a mean-field microkinetic model on RPBE//rev-vdW-DF2 (worse than guessing on published processes) gives molybdenum thermal ALD on the Mo(110) surface by alternating Mo(PF3)6 and H2O2 pulses (doses: 10 Pa for 2 s then 100 Pa for 10 s, with 5 s purges) (remark: this model missed its lab check; saturation is unsure, as dense layers rebuild the surface; no growth of Mo, with solid Mo4O11 favoured; that may be false, as this functional puts deposition too far uphill) a net Mo growth per cycle at 100 °C of 0.00 atoms/nm², a net Mo growth per cycle at 200 °C of 0.00 atoms/nm², a net Mo growth per cycle at 300 °C of 0.00 atoms/nm² and a net Mo growth per cycle at 400 °C of 0.00 atoms/nm².